Calculated properties

PET-MAD-S 1.6 (machine-learned potential) predicts that Ga5N2AsSb2 [Cm] has a formation energy per atom of -0.1 eV atom⁻¹.

MS-B86bl gives Au2NiSn [P4/mmm] a formation energy per atom of 0.0 eV atom⁻¹.

DFT-r2SCAN gives CdScSbTe [No. 160] a formation energy per atom of -0.6 eV atom⁻¹.

DFT-r2SCAN gives BaRhGa [No. 129] a formation energy per atom of -0.7 eV atom⁻¹.

r2SCAN+rVV10+SOC gives C3FN [No. 11] a formation energy per atom of 0.4 eV atom⁻¹.

r2SCAN+rVV10+SOC gives ZnPS3 [No. 12] a formation energy per atom of -0.6 eV atom⁻¹.

RPA@r2SCAN gives ZrSe [No. 194] (remark: doubtful: it includes the strain energy of another functional's geometry) a formation energy per atom of -1.5 eV atom⁻¹.

DFT-r2SCAN gives Sc2Mn2Ni3Ru [No. 69] a formation energy per atom of -0.4 eV atom⁻¹.

vdW-DF-C09 gives La2PtAu [Amm2] (remark: doubtful: it includes the strain energy of another functional's geometry) a formation energy per atom of -0.9 eV atom⁻¹.

DFT-r2SCAN predicts that Ti3PtN [No. 47] has a formation energy per atom of -1.2 eV atom⁻¹.

BLYP predicts that TaMoRu3Ir3 [No. 187] (remark: doubtful: it includes the strain energy of another functional's geometry) has a formation energy per atom of -0.3 eV atom⁻¹.

r2SCAN+D3(BJ) predicts that ordered ZrSe1.5Te0.5 [No. 156] has a formation energy per atom of -1.4 eV atom⁻¹.

As measured, ZrO2 (monoclinic, P21/c) has a formation enthalpy of -1101 kJ/mol. AM05 predicts that zirconia [No. 12] has a formation energy per atom of -3.4 eV atom⁻¹.

rVV10 predicts that CrRh3 [No. 221] has a formation energy per atom of -0.1 eV atom⁻¹.

RPA@r2SCAN predicts that Ti2N2S [P-3m1] has a formation energy per atom of -1.4 eV atom⁻¹.

MACE-MPA-0 (machine-learned potential) gives TlK4CuO2S [No. 123] a formation energy per atom of -1.0 eV atom⁻¹.